Calculations on the initial uptake of tetrakis(tert-butoxo)hafnium after the inhibitor butanal (100 Pa; a full layer wherever it stays) on bare W(110) vs. a-HfO2 (6.7 OH/nm²) (precursor gas at 10 Pa) with transition-state theory on rev-vdW-DF2//r2SCAN+rVV10 (no better than guessing on published processes) (remark: this method missed its lab check on sticking probabilities; first steps on ideal surfaces, not a film's selectivity; one patch of a glass that a learned potential made; this approach missed its lab check on selectivity; uptake on HfO2 is rough; uptake on W(110) may be too high) yield a log10 of the uptake rate ratio of W(110) to HfO2 at 150 °C of -33.7, a log10 of the uptake rate ratio of W(110) to HfO2 at 250 °C of -29.4 and a log10 of the uptake rate ratio of W(110) to HfO2 at 350 °C of -26.2.